Calculated properties

Formula, Space group, Case, Method, Remark, Surface energy [J/m2]
Mg2AlO2(BO3), Pbam, (001) surface, r²SCAN+rVV10, -, 1.59
tetragonal CuLaI4 (101), "P4/nbm, no. 125", -, r²SCAN+D4, -, 0.16
monoclinic Ta2CuAgO6 (110), "C2/m, no. 12", -, r²SCAN, -, 0.66
rhombohedral Tl3TeO3F3 (10-11), "R3m, no. 160", -, r²SCAN, perhaps lowered by a distortion, 0.19
hexagonal AlZr4KC2O2 (0001), "P6_3/mmc, no. 194", -, r²SCAN, -, 0.64
trigonal Bi2Ca2O7 (0001), "P3_121, no. 152", -, r²SCAN, may be polar, 1.01
hexagonal SnCuLa3S7 (10-12), "P6_3, no. 173", -, r²SCAN, -, 0.65
cubic Zr2LaN4 (100), "Fd-3m, no. 227", -, r²SCAN, perhaps lowered by a distortion, 1.26
monoclinic MgSr2SbO5F (10-1), "Pc, no. 7", -, r²SCAN, -, 1.15
orthorhombic WZr15N16 (110), "Cmmm, no. 65", -, r²SCAN, perhaps lowered by a distortion, 1.50
orthorhombic Ga3Ta2Zr3C (001), "Cmcm, no. 63", -, r²SCAN, -, 1.80
tetragonal GaTlTe2 (100), "I4/mcm, no. 140", -, r²SCAN+rVV10, -, 0.32
Cr2RhO6, Cmmm, (391) surface, r²SCAN, -, 1.32
(CO2)2(SO3), P21, (011) surface, r²SCAN+rVV10, -, 0.15
monoclinic Si3O3N2 (110), "Cc, no. 9", -, r²SCAN, may be polar, 2.23
tetragonal SnBe3Cd16S20 (111), "I-4, no. 82", -, r²SCAN, -, 0.52
orthorhombic Al2InP3 (010), "Cmc2_1, no. 36", -, r²SCAN, -, 0.82
WPt3, Pmmn, (011) surface, r²SCAN, -, 2.34
YZrNi2, Pmn21, "(120) surface, no spin", r²SCAN, -, 1.51
hexagonal Ir3Ni2La (21-32), "P6/mmm, no. 191", spin-unpolarized, PBEsol, -, 2.35
cubic AuCu4Er (111), "F-43m, no. 216", -, r²SCAN, -, 1.55
trigonal Cu4TeSe (0001), "P3m1, no. 156", -, r²SCAN, -, 0.06
tetragonal Hf2GeAs3 (110), "P-4m2, no. 115", -, r²SCAN, -, 1.01
hexagonal CoFe3Sc2 (10-10), "P6_3/mmc, no. 194", -, r²SCAN, -, 1.90
tetragonal InNb8Ta8Se7 (001), "P4mm, no. 99", -, r²SCAN+rVV10, -, 0.38
trigonal GaBiTeO6 (0001), "P312, no. 149", -, r²SCAN, -, 0.77
monoclinic Ir2Sc6O (010), "P2_1/c, no. 14", -, r²SCAN, -, 1.29
monoclinic WIn18N20 (310), "P2_1/m, no. 11", -, r²SCAN, -, 1.39
RbSiF5, Cm, (11-3) surface, r²SCAN+rVV10, -, 0.14
trigonal Li17N6H (11-21), "P31m, no. 157", -, r²SCAN, may be polar, 0.78
Ac3GaO, Pm-3m, (110) surface, r²SCAN, -, 0.74
BeSb2, C2/c, (111) surface, r²SCAN+rVV10, may be polar, 0.76